Crystal, Symmetry, System, Functional, Remark, Result
"initially bare Ge(100), with buckled dimers (p(2×2)), after adsorbing 6.3 N per nm²", -, 1.28 nm² cell, rev-vdW-DF2//r2SCAN+rVV10, "a rebuilt layer, which a real surface needn't reach; r2SCAN+rVV10 missed its lab check on level shifts", shift of the vacuum level from the unmodified surface (against the potential deep in the slab) -0.04 eV
amorphous InZnO_x (In/Zn = 2/1), -, "O atom (bonded to 2 In and 2 Zn at 2.05 to 2.19 Å), defect-free, quenched sample 2", r2SCAN, such values missed their lab check; a learned potential made the glass, quadrupole coupling C_Q of ¹⁷O -3.60 MHz; field-gradient asymmetry η 0.05
sapphire (Al2O3), -, "(Cl_O + Cl_O) complex, charge +2, atom: O with 3 Al at 1.78 to 1.90 Å, 2.2 Å from the defect", HSE06 ΔSCF on r2SCAN geometries, such values missed their lab check, core-level O 1s binding-energy shift (relative to the perfect crystal) -0.43 eV
TiAl3, I4/mmm, "F at a vacancy trap on the Al sublattice, the lowest of the inequivalent Al sites, F next to 2 Ti and 2 Al, including the vacancy's formation, F taken from F2 gas, removed Al referred to the pure element", RPBE on rescaled r2SCAN geometries, not checked against measurements, solution energy (without zero-point energy) -0.41 eV; solution energy (with zero-point energy from r2SCAN) -0.40 eV